compound  space group  method  median energy of the optical transitions [eV]
Ba2N6BrCl  Pm  mBEEF  8.354